DFT results

distorted cubic TaN(100) without adsorbates, surface Ta atom (bonded to 5 N, and to F of the adsorbate; 0.6 Å below the adsorbate-free surface's top heavy atom; one of 2 alike) beside intact adsorbed BF3, adsorbed at an areal density of 0.65/nm² by PBEsol ΔSCF on r2SCAN+rVV10 geometries (remark: its lab check passed, but had no case like this; the thin slab distorts; the surface is metastable, as it has a lower form; the slab is probably too thin, so it may be 0.4 eV off) => core-level Ta 4f7/2 binding-energy shift (relative to the substrate's own line) -0.09 eV